DFT results

VWCN (space group P3m1), -0.8% uniaxial strain along [11-20] by PBEsol (remark: doubtful) -> e-ph coupling constant 0.117, conduction-electron mean free path at room temperature 16.55 nm
hexagonal Ti-Sn compound Ti2Sn (space group P63/mmc) by PBEsol+SOC (remark: doubtful: the average over energy may be far from the value at the Fermi level itself, and can even change the other way) -> DOS near EF (about ±0.2 eV) 0.641 states/eV per atom
orthorhombic gallium aluminum nitride (Ga3AlN4) (space group Amm2) by GFN1-xTB (tight binding) -> atomic volume 12.8 Å³ per atom
rhombohedral ScCsSeTe (space group R3m), fixed CsYSeTe cell by MVS -> theoretical Eg 1.83 eV
tetragonal Mg2SSe (space group P-4m2), under uniaxial strain of +2.4% in the [001] direction, other dimensions fixed by vdW-DF2 -> theoretical Eg 2.59 eV
orthorhombic SnCa2Se2S2 (space group Pbam) by HSE06 -> average distance d_avg from Se to the 5 nearest atoms 2.975 Å
hexagonal Hf-Ti-Mn-Al compound Hf2TiMnAl3 (space group P6mm), uniaxial [11-20] strain of -2% by PBEsol -> wavenumber of the lowest-lying optical phonon at the Brillouin zone centre (negative if imaginary) 114.9 1/cm
monoclinic PdS2Cl2 (space group C2/m) by r²SCAN+D3(BJ) (remark: doubtful) -> highest phonon frequency at q = 0 for the cell used in the calculation 468.2 1/cm